Calculated properties

compound & space group & method & fractional change in magnetic moment per fractional change in volume & K [GPa] \\
\hline
Sc$_{2}$FeGa$_{3}$ & P6$_{3}$/mmc & r2SCAN & 1.15 & 96.4 \\